Compound, Case, Functional, Remark, ΔE w.r.t. AbbA BaaB stacking [meV per unit cell], Interlayer separation measured between the facing planes of atoms [Å]
a bilayer of GaSe-type Ga2SeTe (Te-Ga-Ga-Se from the bottom) on GaSe-type Ga2SeTe (Se-Ga-Ga-Te from the bottom) in AbbA AccA stacking, "sites lettered from the bottom, anions in capitals", LDA, not checked against measurements, 77.26, 4.150
a bilayer of GaSe-type In2SeTe (Te-In-In-Se from the bottom) on GaSe-type In2SeTe (Se-In-In-Te from the bottom) with its upper layer shifted 7/12 of the cell's long diagonal from AbbA AccA stacking, "sites lettered from the bottom, anions in capitals, AbbA BaaB is at 1/3", r2SCAN+rVV10, not checked against measurements, 17.85, 3.520
bilayer of GaSe-type GaInSe2 (Se-Ga-In-Se from the bottom) on GaSe-type GaInSe2 (Se-In-Ga-Se from the bottom) in AbbA AccA stacking, "stacking order: bottom → top, anions: uppercase", LDA, not checked against measurements, 68.16, 3.824
bilayer of GaSe-type Ga2SSe (S-Ga-Ga-Se from the bottom) on GaSe-type Ga2SSe (Se-Ga-Ga-S from the bottom) with its upper layer shifted 5/12 of the cell's long diagonal from AbbA AccA stacking, "sites lettered from the bottom, anions in capitals, AbbA BaaB is at 1/3", r2SCAN+rVV10, not checked against measurements, 8.33, 3.251